When VTi$_5$C$_6$ in No. 12 is calculated with r2SCAN meta-GGA, the shear modulus is 203 GPa and the Young's modulus (Y) is 488 GPa.